DFT results

## the fcc Cu(111) / 1 atomic plane of hcp Ru(0001) / fcc Cu(111) junction, listed from the bottom up, coherent, strained by up to 6.5%, close-packed rows parallel, the two leads aligned
r²SCAN results
remark: this method missed its lab check; an idealized interface; it has moments that may be an artifact
work of adhesion between the Ru and the upper Cu: 3.68 J/m²

## perovskite SrTiO3 with 1 Ba for Sr in 4 formula units, stress-free, space group Pm, pseudocubic axes a ≤ b ≤ c
r2SCAN+rVV10 results
remark: not checked against measurements; a lower form of the perovskite cell exists; the cell is polar, so this may be a frozen ferroelectric's response; omits the quantum motion that keeps real SrTiO3 non-polar; includes local shifts around the defects
ionic polarization calculated from formal charges: 14.2 μC cm⁻²